With B3LYP-D4/C-PCM with no outer waters, we obtain for [TiOCl₂(H₂O)₃] in aqueous solution (distorted octahedral coordination, spin singlet) (remark: a structure keeps a stray imaginary mode) a shortest Ti–Cl bond length of 2.342 angstrom, a greatest distance from Ti to a bonded Cl atom of 2.349 angstrom, a Ti–O_oxo distance of 1.631 angstrom, a shortest bond distance between titanium and an aqua ligand of 2.137 angstrom and a maximum Ti–O(water) bond length of 2.506 angstrom.
Calculations on an interstitial O2 molecule in amorphous In-Zn oxide (In:Zn = 1:2) (at a site beside a void where it rests at charge -1 as a superoxide ion, with O bonded to Zn at 2.08 Å, Zn at 2.15 Å, Zn at 2.49 Å, and O bonded to In at 2.22 Å, In at 2.47 Å) with r2SCAN meta-GGA (remark: a learned potential made the glass; not checked against measurements, and a related check on crystals missed; one site in one model; includes a lasting rearrangement of the glass) yield a double acceptor level (-1/-2) below E_c of 0.23 eV.
Calculations on Au on Ga's site in InGaZnO4 (P2/m) (with its cations ordered, net spin 0 μB at charge 0 and 1 μB at charge -1) with r2SCAN meta-GGA yield a total mass-weighted distortion ΔQ (0/-1) of 5.62 amu^½ Å and a largest atomic displacement between the 0 and -1 charge states of 0.32 angstrom.
With LAK ΔSCF on r²SCAN geometries, we obtain for a Zn atom (neighbours O at 1.84, 1.87 and 1.91 Å; nearest metal Zn at 3.02 Å; 3.52 Å from the defect) at interstitial H (charge +1; as a hydroxyl; nearest metals Zn at 2.3 Å, Zn at 2.5 Å, In at 2.6 Å, Zn at 2.9 Å and In at 2.9 Å) in amorphous InZnO_x (In/Zn = 1/1) (remark: not checked against measurements; a learned potential made the glass; without the cell's charged background, about 0.2 eV higher per unit of positive charge) a XPS chemical shift ΔE_b of the Zn 2p level relative to its mean in the defect-free film of 0.55 eV.
Calculations on the reaction N-H* + Ru(tmm)(CO)3 → N-Ru(CO)3(tmm·H)* (Ru(tmm)(CO)3 = tricarbonyl(trimethylenemethane)ruthenium) at a full inhibitor layer of dichlorodimethylsilane (bound by SiMe2Cl2 + H* → SiC2H6Cl* + HCl; 2.6 per nm²), less one molecule per cell, on a-Si₃N₄ with an areal density of 4.3 per nm² for NH₂ and 4.3 per nm² for NH (supercell area 1.16 nm², p_gas = 10 Pa) with transition-state theory on optB88-vdW//r²SCAN+rVV10 (remark: not checked against measurements; from a constrained structure, not a true saddle; its edge-sharing tetrahedra may be unusually reactive; one patch of a glass that a learned potential made; the product can fall back, so it assumes a further step that takes 1 s; the slab has a lower form; the true top may be higher; with estimated vibrations) yield a log10 of the site-normalized net reaction rate in s⁻¹ at 150 °C, with competing channels neglected of -11.9, a log10 of the site-normalized net reaction rate in s⁻¹ at 250 °C, with competing channels neglected of -12.2 and a log10 of the site-normalized net reaction rate in s⁻¹ at 350 °C, with competing channels neglected of -12.4.
Calculations on the band of the antisymmetric C-H stretch of CH3 bonded to Si (18 modes per cell) on CH₃-functionalized Si(111) surface with one group bonded to each top-layer Si (cell covering 1.2 square nanometres) with r²SCAN+rVV10 yield a harmonic band position averaged over modes with intensities as weights of 3108 1/cm, a 0→1 transition wavenumber (Morse oscillator estimate) of 2981 1/cm and a harmonic vibrational frequency upon H-to-D isotopic substitution of 2300 1/cm.
With ωB97X-D3(BJ), we obtain for the gas-phase silylation Ta((CH3)3CN)(N(CH3)2)3 + Si2H6 → Ta((CH3)3CN)(N(CH3)2)2(SiH3) + SiH3N(CH3)2 a ΔS‡(298 K, 1 bar) relative to separated reactants on the singlet surface of -207.4 J/(mol K) and a zero-point energy of the singlet transition state relative to the separated reactants of 13.6 kJ mol⁻¹.
Calculations on the reaction O-H* + Ta(NMe2)5 → O-Ta(NMe2)4* + HNMe2 (Ta(NMe2)5 = pentakis(dimethylamido)tantalum) at a full inhibitor layer of acetic acid (bound by AcOH + OH* → C2H3O2* + H2O; 3.4 per nm²) on OH-terminated amorphous SiO₂ (4.1 OH nm⁻²) (supercell area 1.45 nm², p_gas = 10 Pa) with transition-state theory on r²SCAN+rVV10 (remark: not checked against measurements; one patch of a glass that a learned potential made; the slab has a lower form; with estimated vibrations) yield an Arrhenius activation energy for reaction from the adsorbed state (250 °C) of 1.43 eV, a log10(ν / s⁻¹) of the reaction out of the adsorbed state at 250 °C of 13.1, a base-10 logarithm of the unimolecular rate constant from the adsorbed state in s⁻¹ at 250 °C of -0.7 and a log10 γ (γ = reaction probability per collision) at 250 °C of -16.7.
With HSE06 (partly with r²SCAN force constants), we obtain for zinc-blende ZnSe a phonon f_max of 7.39 THz, a direction-averaged v_ST of 2.28 km s⁻¹, a direction-averaged v_FT of 2.72 km s⁻¹ and a directionally averaged longitudinal sound velocity of 4.51 km s⁻¹.
Calculations on Ge substituting for Sb at the (111) coherent twin boundary in GaSb (No. 216) (rotation-type twin, total supercell charge -1) with r2SCAN meta-GGA (remark: not checked against measurements) yield a dopant segregation energy at the site closest to the fault plane, taken from the side of the polar fault with the lower dopant energy, negative values meaning segregation is favored of 0.037 eV and a dopant segregation energy at the most favorable site near the fault, taken from the side of the polar fault with the lower dopant energy, negative values meaning segregation is favored of 0.001 eV.
With HSE06-D3(BJ)//r²SCAN+rVV10, we obtain for the reaction InH2* + F* → In vacancy + InH2F(g) at a top In atom (originally bonded to 3 O and 3 F) on fluorinated bixbyite In₂O₃(111), F areal density 3.4 × 10¹⁴ cm⁻² (simulation cell with a 1.78 nm² cross-section parallel to the surface) (remark: not checked against measurements; a state may be metastable) an energy to desorb the etch product of 3.64 eV.
With r²SCAN+rVV10, we obtain for a bilayer of α-In2Se3-type In2S3 (fourfold side up) on α-In2Se3-type In2S3 (fourfold side down) sliding from AbBcA BaCcB to AbBcA CbAaC stacking (sites lettered from the bottom, anions in capitals) (remark: not checked against measurements) a magnitude of the electrostatic potential step across a lone α-In2Se3-type In2S3 layer on this lattice of 1.64 V, a 2D elastic stiffness constant C11 of the monolayer of 87.1 N/m and a 2D elastic stiffness constant C12 of the monolayer of 32.7 N/m.